Computed values

Compound & Method & Shortest bond from adsorbate O to surface Ru [Å] & Shortest bond from adsorbate C to surface Ru [Å] & O-C bond length within the adsorbate [Å] & Longest C-C bond length within the adsorbate [Å] \\
\hline
cyclic CCHCH(O)CHCH adsorbed on the Ru(10-11) surface & rev-vdW-DF2 & 1.94 & 2.03 & 1.41 & 1.54 \\